DFT results

BaNiO3 in P63mc, P substituting for Ni, 16.7% P / r²SCAN / net spin moment of the cell: 1 μB
CuAsF5 in C2/c, no. 15 / r²SCAN+D4 (remark: not the ground state) / formation energy: -2.0 eV per atom
Y3Mn3S8 in R-3m, neutral Y vacancy, 28-atom cell, from the pure elements / SevenNet-l3i5 (machine-learned potential) (remark: not the ground state) / formation energy: 7.7 eV
avogadrite (KBF4) in Pnma, (100) surface, 4.3 Å film / HISS (remark: doubtful: it includes the strain energy of another functional's geometry) / surface energy: 0.1 J/m²